Crystal & Symmetry & Case & Theory & Remark & Energy of substitution [eV] \\
\hline
intermetallic TiIr3 & P6_3/mmc & substitutional Nb impurity at the Ti site (Nb_Ti), 1 in 6 & r2SCAN & - & 0.2 \\
elpasolite-type FeLiK2F6 & - & substitutional O impurity at the F site (O_F), 1 in 24 & PBEsol & - & 2.2 \\
Zr2TiMoC4 (zirconium titanium molybdenum carbide) & P-1 & substitutional Si impurity at the C site (Si_C) (next to 2 Mo, 1 Ti and 3 Zr), 1 in 16 & PBEsol & - & 2.0 \\
ordered GaTe0.25S0.75 & Cm & substitutional I impurity at the S site (I_S) (site 1 of 3), 1 in 12 & PBEsol+D3(BJ) & doubtful: it includes the strain energy of another functional's geometry & 1.5 \\
TiNbCAs & P-3m1 & B substituting for C (next to 6 Nb), 1 in 8 & PET-MAD-S 1.6 (machine-learned potential) & - & -0.3 \\
Al2BeSiN4 & I-42m & substitutional Pb impurity at the Al site (Pb_Al), 1 in 16 & PBEsol & - & 7.4 \\
Ca2Pt3AlSi4 (calcium platinum aluminum silicide) & C222 & substitutional Ir impurity at the Pt site (Ir_Pt) (4-fold site), 1 in 9 & r2SCAN & doubtful: it includes the strain energy of another functional's geometry & 0.4 \\
Zr4N3 (zirconium nitride) & P-1 & substitutional Ti impurity at the Zr site (Ti_Zr) (5-fold site), 1 in 16 & optPBE-vdW & doubtful: it includes the strain energy of another functional's geometry & 0.3 \\